Calculated properties

[GGA-PBEsol] scheelite-type thorium orthogermanate, +1.5% biaxial strain in the (001) plane, other dimensions held (remark: without LO-TO splitting): maximum zone-center phonon frequency (no LO-TO splitting) = 722 cm⁻¹
[LDA] GeSiC2 (P-6m2) (remark: without LO-TO splitting): maximum zone-center phonon frequency (no LO-TO splitting) = 958 cm⁻¹